First-principles data

| Compound | Symmetry | Case | Theory | Remark | Result | experimental value |
|---|---|---|---|---|---|---|
| Sn2GeSeTe2 | P3m1 | (11-20) surface, 6.5 Å film | HSE06@PBE | - | calculated band gap 0.91 eV | - |
| Ga3InAl2P6 | Cm, no. 8 | - | PET-MAD-S 1.6 (machine-learned potential) | - | bulk modulus 75 GPa | - |
| Cu3Co | C2/c, no. 15 | - | MEAM (force field) | - | shear modulus (Hill average) 55.31 GPa; Young's modulus (Hill average) 148.6 GPa | - |
| BiCl2F | P4/mmm | - | DFT (r2SCAN) | - | volume 32.9 Å³/atom | - |
| Na2GaAlO4 | C2/m | neutral Ga-on-Al antisite, 32-atom cell | DFT-PBEsol | - | mean outward shift of the defect site's first shell of neighbours 0.059 Å; largest shift of a host atom 0.061 Å | - |
| BaCO3 | Pnma, no. 62 | - | DFT (LDA) | - | calculated band gap 4.24 eV | - |
| Al4GaAs5 | Imm2, no. 44 | Al_{i}⁰, 30-atom supercell | PW91 | - | calculated widest gap near the Fermi level 0.557 eV; calculated gap between filled and empty levels 0.000 eV | - |
| tetragonal SrC2 | - | - | r2SCAN+D3(BJ) | - | energy of formation -0.19 eV/atom | formation enthalpy = -18 kcal/mol, or -0.26 eV/atom (298 K) |
| SnTiS4 | P2/m, no. 10 | 2D sheet, number of layers: 2 | r2SCAN+rVV10 | - | ionization energy 6.75 eV | - |
| Sb2SSeTe | R3m, no. 160 | 2D sheet, number of layers: 2 | r2SCAN+D4 | - | cleavage energy 0.33 J/m2 | - |
| HfTi2Fe | P4/mmm | (110) surface, 4.2 Å film | DFT-PBE | doubtful | density of states within about 0.2 eV of the Fermi level 1.284 states/eV per atom | - |
| VFe2N3 | P3m1, no. 156 | - | DFT (LDA) | - | density of states within about 0.4 eV of the Fermi level 0.759 states/eV per atom; largest spin moment on one atom 0.008 μB | - |
| CsCl-type MgRh | Pm-3m | - | DFT (LDA) | - | density of states within about 0.4 eV of the Fermi level 0.712 states/eV per atom | - |
| Ti | - | (0001) thin film, t ≈ 12 Å, outermost Ti atoms replaced with Cu | DFT (r2SCAN) | - | calculated band gap 0.00 eV | - |
| SnCu2S3 | Cc, no. 9 | (010) face, film 17.2 angstroms in thickness | hybrid DFT (HSE06) | - | calculated band gap 0.88 eV | - |
| HgTe | F-43m, no. 216 | - | DFT-PBEsol | - | lattice constant a 6.518 Å; density 7.873 g/cm³; mean distance to the nearest neighbour 2.822 Å; mean distance from Te to its 4 nearest neighbours 2.822 Å | a = 6.46 Å (zincblende, ambient conditions), density = 8120 kg/m³ (cubic) |